Computed values

Cs2RbI3 (C2/m) by HSEsol => calculated band gap 4.82 eV
rhombohedral GaBe3Fe2 (R-3m) by r²SCAN => ΔEf -0.12 eV per atom
monoclinic Sc4N2S3 (C2/m) by HSE => calculated direct band gap 2.41 eV
monoclinic ZrAg2S3 (C2/m) by HSEsol => calculated band gap 1.59 eV
tetragonal Mg4GeSi (P4/mmm) by r²SCAN => bulk modulus 57 GPa
hexagonal Re4Hf9As (P63/mmc) by r²SCAN => ΔEf -0.46 eV per atom
orthorhombic lithium orthothiostannate (Li4SnS4) (I222) by r²SCAN => ΔEf -1.21 eV per atom
tetragonal Pb2CsBr5, gap: HSE06, wavelength: 589, thickness: 500 by r2SCAN+rVV10 with independent particles and HSE06's gap, where absorption reaches 1 per μm (remark: by direct transitions alone, 0.32 eV above the indirect gap) => threshold energy hν for an absorption coefficient of 1 per micron 4.19 eV